crystal  space group  system  theory  result
LaSnSe  No. 139  neutral interstitial Sn, 30-atom cell  DFT (PBEsol)  mean density of states in a window of roughly ±0.4 eV centred on EF 0.312 states/eV per atom
SrAgVTe3  No. 11  -  r²SCAN+D3(BJ)  mean density of states in a window of roughly ±0.4 eV centred on EF 0.502 states/eV per atom; spin polarization near the Fermi level 76.12 %; largest on-site spin moment 2.419 μ_B
Zr2InC  No. 166  Sn substitutional on In, 1 in 7  r2SCAN meta-GGA  mean density of states in a window of roughly ±0.4 eV centred on EF 0.281 states/eV per atom
InAl5N3P3  No. 156  neutral P vacancy (next to 1 Al and 3 In), 48-atom cell  HSE06 hybrid DFT  mean density of states in a window of roughly ±0.4 eV centred on EF 0.070 states/eV per atom
Sr2Au3Ga4Sb  No. 21  In substitutional on Ga (site 1 of 3), 1 in 12  r2SCAN meta-GGA  mean density of states in a window of roughly ±0.4 eV centred on EF 0.362 states/eV per atom
Ir13AuRh2  No. 51  middle pair  HSEsol  mean density of states in a window of roughly ±0.4 eV centred on EF 0.670 states/eV per atom
In3Se4  No. 166  Pt substitutional on In (6-fold site), 1 in 12  HSE06 hybrid DFT  mean density of states in a window of roughly ±0.4 eV centred on EF 0.124 states/eV per atom
MgZr4Zn  P4/mmm  Hf substituting for Zr (next to 4 Mg and 8 Zr), 1 in 16  DFT-LDA  mean density of states in a window of roughly ±0.4 eV centred on EF 0.963 states/eV per atom